{"formula": "W₂TaMo₃ intermetallic", "sg": "Cmm2, no. 35", "xc": "PET-OMAD-S (machine-learned potential)", "shear modulus (Hill average) [GPa]": 94.39, "Young's modulus (Hill average) [GPa]": 252.3, "Poisson's ratio (Hill average)": 0.337, "longitudinal speed of sound in a polycrystal [km/s]": 5.112, "transverse speed of sound in a polycrystal [km/s]": 2.538, "elastic Debye temperature [K]": 338.0}